Simulation summary

formula & symmetry & theory & distance to the next valence band [eV] \\
\hline
Ag3OF & P21/c & r²SCAN & 0.00 \\
BaPtUO6 & P-31c & r²SCAN & 0.00 \\
Hg2Br3F & C2/m & r2SCAN+rVV10 & 0.01 \\
NaIn2SbO6 & R3 & r²SCAN & 0.04 \\
Ag2MgTiSe4 & I-4 & r2SCAN+rVV10 & 0.46 \\
C22H24N2O8 & P-1 & r2SCAN+rVV10 & 0.45 \\
Na2Co(AsO4)(CO3) & P21/m & r2SCAN+U & 0.02 \\
LiBeInBr4 & P21/m & r2SCAN+rVV10 & 0.00 \\
C9H13NO5 & P-1 & r2SCAN+rVV10 & 0.07 \\
strontianite (strontium carbonate) & Pnma & r²SCAN & 0.00 \\
NaAg(CN)2 & C2/c & r²SCAN & 0.00 \\
C8H11N5O3 & P-1 & r2SCAN+rVV10 & 0.02 \\